In2MnSSe3 [P1]
functional: r2SCAN+rVV10
quadrupole coupling size (S): 15.1 MHz
highest NQR line (S): 8.01 MHz

Cl2Fr2I2Pb [I4/mmm]
functional: r2SCAN+rVV10
quadrupole coupling size (I): 271 MHz
highest NQR line (I): 81.3 MHz
field gradient Vzz (Cl): 8.39 ×10²¹ V/m²
field gradient's asymmetry (Cl): 0.20
quadrupole coupling size (Cl): 16.6 MHz
highest NQR line (Cl): 8.34 MHz

VMn5Ga2 intermetallic [I4/mmm]
functional: r2SCAN meta-GGA
quadrupole coupling size (Ga): 19.3 MHz
highest NQR line (Ga): 9.63 MHz

LaSc2Te4 [Cmcm]
functional: r2SCAN+rVV10
quadrupole coupling size (Sc): 4.08 MHz
highest NQR line (Sc): 0.874 MHz

PSbSr2Zn [P21/m]
functional: r2SCAN+rVV10
quadrupole coupling size (Sb): 94.3 MHz
highest NQR line (Sb): 26.2 MHz
field gradient Vzz (P): -3.64 ×10²¹ V/m²
field gradient's asymmetry (P): 0.94

manganese titanium tungsten oxide (MnTiWO6) [P-31c]
functional: r2SCAN+U
quadrupole coupling size (Ti): 6.80 MHz
highest NQR line (Ti): 1.46 MHz
field gradient Vzz (W): 10.8 ×10²¹ V/m²
field gradient's asymmetry (W): 0.00
field gradient Vzz (O): 2.47 ×10²¹ V/m²
field gradient's asymmetry (O): 0.80

Sc3Pd2In3 intermetallic [P-62m]
functional: r2SCAN meta-GGA
quadrupole coupling size (Pd): 145 MHz
highest NQR line (Pd): 43.4 MHz
field gradient Vzz (In): -10.1 ×10²¹ V/m²
field gradient's asymmetry (In): 0.49
quadrupole coupling size (In): 188 MHz
highest NQR line (In): 30.7 MHz

C16H28N2O16S2 [P-1]
functional: r2SCAN+rVV10
quadrupole coupling size (S): 2.56 MHz
highest NQR line (S): 1.37 MHz

cesium vanadium sulfide (CsVS2) [C2/c]
functional: r2SCAN+rVV10
quadrupole coupling size (V): 10.0 MHz
highest NQR line (V): 2.14 MHz
field gradient Vzz (S): -3.37 ×10²¹ V/m²
field gradient's asymmetry (S): 0.79
quadrupole coupling size (S): 5.66 MHz
highest NQR line (S): 3.11 MHz

cesium rubidium thallium antimonide (CsRbTlSb) [Imm2]
functional: r2SCAN+rVV10
quadrupole coupling size (Sb): 7.01 MHz
highest NQR line (Sb): 1.93 MHz

C16H16N2OS [P-1]
functional: r2SCAN+rVV10
quadrupole coupling size (S): 34.3 MHz
highest NQR line (S): 18.8 MHz

MgNbNi2 intermetallic [P4/mmm]
functional: r2SCAN meta-GGA
quadrupole coupling size (Nb): 16.1 MHz
highest NQR line (Nb): 2.68 MHz
field gradient Vzz (Ni): -0.16 ×10²¹ V/m²
field gradient's asymmetry (Ni): 0.00
quadrupole coupling size (Ni): 0.646 MHz
highest NQR line (Ni): 0.323 MHz

Sr2MgAl3 [R-3m]
functional: r2SCAN meta-GGA
quadrupole coupling size (Mg): 0.867 MHz
highest NQR line (Mg): 0.260 MHz
field gradient Vzz (Al): 1.28 ×10²¹ V/m²
field gradient's asymmetry (Al): 0.46
quadrupole coupling size (Al): 4.53 MHz
highest NQR line (Al): 1.31 MHz

calcium manganese fluoride (CaMnF4) [C2/c]
functional: r2SCAN+U
quadrupole coupling size (Mn): 23.7 MHz
highest NQR line (Mn): 6.68 MHz

CaLaPtCu [Amm2]
functional: r2SCAN meta-GGA
quadrupole coupling size (La): 30.4 MHz
highest NQR line (La): 5.87 MHz
field gradient Vzz (Cu): -3.69 ×10²¹ V/m²
field gradient's asymmetry (Cu): 0.38
quadrupole coupling size (Cu): 19.6 MHz
highest NQR line (Cu): 10.0 MHz

HfZr2Ga intermetallic [P4/mmm]
functional: r2SCAN meta-GGA
quadrupole coupling size (Zr): 6.63 MHz
highest NQR line (Zr): 1.97 MHz
field gradient Vzz (Ga): -0.59 ×10²¹ V/m²
field gradient's asymmetry (Ga): 0.00
quadrupole coupling size (Ga): 2.45 MHz
highest NQR line (Ga): 1.23 MHz

NbVNi4 intermetallic [C2/m]
functional: r2SCAN meta-GGA
quadrupole coupling size (V): 1.57 MHz
highest NQR line (V): 0.326 MHz

sodium indium molybdenum fluoride (NaIn2MoF8) [C2/m]
functional: r2SCAN+U
quadrupole coupling size (In): 377 MHz
highest NQR line (In): 62.8 MHz
field gradient Vzz (Mo): -2.90 ×10²¹ V/m²
field gradient's asymmetry (Mo): 0.35
quadrupole coupling size (Mo): 1.54 MHz
highest NQR line (Mo): 0.453 MHz

barium gold indium sulfide (BaAu2InS4) [I222]
functional: r2SCAN+rVV10
quadrupole coupling size (In): 11.4 MHz
highest NQR line (In): 1.90 MHz
field gradient Vzz (S): -13.1 ×10²¹ V/m²
field gradient's asymmetry (S): 0.52
quadrupole coupling size (S): 22.0 MHz
highest NQR line (S): 11.5 MHz

VNiPt intermetallic [Imm2]
functional: r2SCAN meta-GGA
quadrupole coupling size (Ni): 9.52 MHz
highest NQR line (Ni): 5.19 MHz

barium iridium gold nitride (Ba2IrAuN) [P4/mmm]
functional: r2SCAN+rVV10
quadrupole coupling size (N): 2.08 MHz
highest NQR line (N): 1.56 MHz

barium zinc tin germanide (BaZn2SnGe) [I4mm]
functional: r2SCAN meta-GGA
quadrupole coupling size (Ge): 35.3 MHz
highest NQR line (Ge): 5.89 MHz

ZnNbF6 [P312]
functional: r2SCAN meta-GGA
quadrupole coupling size (Nb): 94.2 MHz
highest NQR line (Nb): 15.7 MHz
field gradient Vzz (F): 8.73 ×10²¹ V/m²
field gradient's asymmetry (F): 0.33

H6I2N2Sr [C2/m]
functional: r2SCAN+rVV10
quadrupole coupling size (N): 3.52 MHz
highest NQR line (N): 2.66 MHz
field gradient Vzz (I): -8.16 ×10²¹ V/m²
field gradient's asymmetry (I): 0.33
quadrupole coupling size (I): 136 MHz
highest NQR line (I): 39.9 MHz